First-principles data

Formula; Space group; Case; Method; Remark; Result
monoclinic HfO2; P21/c; titanium–nitrogen defect pair (Ti(Hf)–N(O)), -1 charge state, on the oxygen site with 4 hafnium neighbors between 2.14 and 2.25 Å; r²SCAN; such values missed their lab check; "initial-state O 1s binding-energy shift from the perfect crystal (one atom 3.2 Å from the defect's centre) -0.18 eV; initial-state O 1s binding-energy shift from the perfect crystal (mean over 2 atoms 3.3 Å from the defect's centre) -0.23 eV; initial-state O 1s binding-energy shift from the perfect crystal (one atom 3.4 Å from the defect's centre) -0.20 eV; initial-state O 1s binding-energy shift from the perfect crystal (one atom 3.6 Å from the defect's centre) -0.19 eV; initial-state O 1s binding-energy shift from the perfect crystal (one atom 4.7 Å from the defect's centre) -0.30 eV"
ordered Hf0.5Zr0.5O2; Pc; strontium–carbon defect pair (Sr(Hf)–C(O)), -2 charge state, polar o-phase, Hf and Zr ordered on alternate (001) planes, O site with O–Hf = 2.12–2.24 Å (×2) and O–Zr = 2.15–2.26 Å (×2); r²SCAN; such values missed their lab check; "initial-state O 1s binding-energy shift from the perfect crystal (one atom 3.1 Å from the defect's centre) -0.36 eV; initial-state O 1s binding-energy shift from the perfect crystal (one atom 3.2 Å from the defect's centre, the lower in value of 2 sorts there) -0.79 eV; initial-state O 1s binding-energy shift from the perfect crystal (one atom 3.2 Å from the defect's centre, the higher in value of 2 sorts there) -0.52 eV; initial-state O 1s binding-energy shift from the perfect crystal (one atom 3.3 Å from the defect's centre) -0.33 eV; initial-state O 1s binding-energy shift from the perfect crystal (one atom 3.7 Å from the defect's centre) -0.60 eV"